compound  symmetry  case  method  remark  result
As-substituted zinc blende AlN (8.33% of anion sites)  -  supercell of Al48N44As4, σij = 0 for all components  DFT (PBEsol)  not checked against measurements  lattice constant a 4.473 Å
h-BN  -  complex formed by carbon replacing nitrogen and carbon replacing nitrogen, at the measured lattice, charge -1, spin 1/2, about C2v symmetry, nucleus: N with 3 B at 1.43 to 1.46 Å, 2.53 Å from the atom with the most spin, mean of 2 alike  PBEsol on HSE06 geometries  -  isotropic hyperfine parameter A_iso of ¹⁴N 0.20 MHz; axial part b of the ¹⁴N hyperfine interaction (A∥ = a_iso + 2b) 1.19 MHz; ¹⁴N nuclear quadrupole coupling constant -0.55 MHz; spin density integrated over the atom's Voronoi cell 0.023 electrons
Si  -  complex formed by substitutional platinum and oxygen at an interstitial site, M_tot = 1 μ_B at q = +1, M_tot = 0 μ_B at q = 0  HISS  this method missed its lab check  donor level (0/+) above Ev 0.19 eV; donor level (0/+) below Ec 1.24 eV
loss of the acetylacetonate ligand from Al(acac)(CH3)2* giving Al(CH3)2* + acac* on Pt(111)  -  acac: acetylacetonate  RPBE//rev-vdW-DF2  a bond is so stretched that an adsorbate may be little more than its pieces; a reactant or product has no intact minimum; further bonds break past the saddle; the reactant is unbound in this method, so this means little  activation energy from the adsorbed reactant 0.43 eV
AlNi2Lu2  Immm  single-crystalline, (011) top surface, I ∥ [100], specularity parameter p = 0 at all surfaces  r2SCAN + a Boltzmann size-effect model  not checked against measurements; its bulk resistivity comes from a calculation that missed its lab check  295 K resistivity of a 5 nm-thick film 15.4 μΩ·cm; 295 K resistivity of a 10 nm-thick film 13.0 μΩ·cm; 295 K resistivity of a 20 nm-thick film 11.7 μΩ·cm
the aqueous cleavage of the Si-O bond of Si(OSiH3)(OH)2-OSiH3 (a cluster model of SiO2) by HF2⁻  -  1 further explicit water, etchant at 1 mol/L, associative path  r2SCAN-D4/SMD//B3LYP-D4  this method missed its lab check; the change with temperature is unreliable; with so few waters the barrier may be far off  log10 k (Eyring, per bond, k in s⁻¹, 80 °C, 1 M etchant) 5.7
rutile SnO2  -  complex formed by niobium replacing tin and a vacant tin site, charge -2, spin 1/2, about C1 symmetry, nucleus: Sn with 6 O at 1.93 to 2.12 Å, 2.1 Å from the atom with the most spin  hybrid DFT (HSE06)  -  spin density integrated over the atom's Voronoi cell -0.005 electrons; atomic s spin population ρs (PAW sphere) -0.004 electrons; local p-channel spin population (PAW-sphere projection) -0.007 electrons; d-orbital spin population in the atom's PAW sphere -0.001 electrons; Nf↑ − Nf↓ in the atom's PAW sphere 0.002 electrons
Al(C2H5)3 adsorbed on Al-terminated Al3Ta(110) precovered with 2.9 N(CH3)2 per nm²  -  1.4 nm² cell  optB88-vdW//rev-vdW-DF2  the same calculation in rev-vdW-DF2 missed its lab check on clean surfaces; it may split as it lands  Ead (negative = bound) -0.85 eV
gas-phase ion-pair formation e⁻ + La(NEtMe)2(OH) → La(NEtMe)2⁺ (rearranged) + OH⁻ + e⁻  -  -  PBE0-D3(BJ)//ωB97X-D3(BJ)  not checked against measurements  thermodynamic energy threshold E_thr at 0 K 7.92 eV
Mo diffusing along the (10-11)[1-210] STGB of hcp Ru  -  -  DFT (r2SCAN)  this method missed its lab check  total activation energy for diffusion along [1-210] 3.89 eV; total activation energy for diffusion along [10-1-2] 4.56 eV; minimum activation energy over directions, referenced to bulk diffusion -1.37 eV; difference between grain-boundary and bulk activation energies plus segregation energy (lowest-barrier direction) -1.59 eV
gaseous Sb(tBu)Cl2  -  name: (tert-butyl)dichloroantimony  binary-encounter-Bethe (BEB) theory on Hartree-Fock orbitals with an ωB97M-V threshold  not checked against measurements  electron energy at the peak of the ionisation cross section 70 eV
Ta2AlC  P63/mmc  Cl trapped at a vacancy of Ta, Cl next to 3 Al and 1 Ta, including the vacancy's formation, Cl taken from Cl2 gas, removed Ta referred to the pure element  PBEsol on rescaled r2SCAN geometries  not checked against measurements  E_sol (no ZPE) 3.98 eV; energy of solution corrected for zero-point vibrations using r2SCAN frequencies 4.01 eV
amorphous SiO2 with 4.1 Si-CH3 per nm²  -  one impact of a neutral 35 eV Ar atom, incident along the normal, on a line that passes 0.98 Å from H 1.2 Å above the top and 1.54 Å from H 1.4 Å above the top, slab at 0 K, depths below the host's highest atom, negative above it  r2SCAN molecular dynamics  the total energy wasn't well conserved; one trajectory, not a mean; a learned potential made the glass  kinetic energy (KE) of the substrate atoms at a simulation time of 36.3 fs 11.52 eV; kinetic energy (KE) of the substrate atoms at a simulation time of 40.5 fs 11.07 eV; kinetic energy (KE) of the substrate atoms at a simulation time of 91.6 fs 11.54 eV; kinetic energy (KE) of the substrate atoms at a simulation time of 221.8 fs 13.40 eV; kinetic energy (KE) of the substrate atoms at a simulation time of 327.3 fs 10.84 eV; kinetic energy (KE) of the substrate atoms at a simulation time of 485.2 fs 8.79 eV
ZrC  Fm-3m  Sb migration by the vacancy mechanism, on Zr's site, paired with a vacancy of Zr  RPBE on r2SCAN geometries  the same calculation in r2SCAN missed its lab check; a lower path may be missing  Q at fixed vacancy concentration 2.37 eV
fluorine-terminated bixbyite-type In2O3(111) with a F surface density of 3.4 nm⁻²  -  ligand transfer F* + AlCl(CH3)2 → CH3* + AlFCl(CH3), which hands CH3 to a top In atom (originally bonded to 3 O and 3 F; already with 2 CH3 in place of as many F; already 2.7 Å from its original site), 1.78 nm² slab cell  rev-vdW-DF2//r2SCAN+rVV10  not checked against measurements; other bonds change too  reaction energy at infinite separation of both reactants and products -0.16 eV; energy of the adsorbed products relative to the separated reactants, before desorption -1.96 eV; ΔE_des of the gaseous product 1.80 eV
a-GaZnO (Ga:Zn = 5:1)  -  Ga atom (neighbours O at 1.92, 1.98, 2.00, 2.01 and 2.06 Å; H at 1.64 Å; nearest metal Ga at 2.74 Å; 1.64 Å from the defect) at interstitial H (charge -1; as H on metal; nearest metals Ga at 1.6 Å, Ga at 1.7 Å, Ga at 2.8 Å, Ga at 3.0 Å and Ga at 3.1 Å)  HSE06 on r2SCAN geometries  such values missed their lab check; a learned potential made the glass; usually not the lowest form at this charge  ⁷¹Ga C_Q -16.2 MHz; quadrupolar asymmetry parameter ηQ 0.48